Simulation summary

vdW-DF3-opt2 predicts that Ga3As2SCl in Pmn21 has a bulk elastic modulus of 31 GPa.
r2SCAN meta-GGA predicts that ErMoC2 in Pnma has a bulk elastic modulus of 214 GPa.
r2SCAN meta-GGA gives PbZrO3 in R3c a bulk elastic modulus of 82 GPa. As measured, PbZrO3 (Pbam) has a bulk modulus of 102 GPa.
r2SCAN+rVV10 predicts that the rubidium fluoride RbF3 in No. 63 has a bulk elastic modulus of 28 GPa.